Computed values

Mg4ZnO5 (P-1) by r²SCAN => E_f -2.69 eV/atom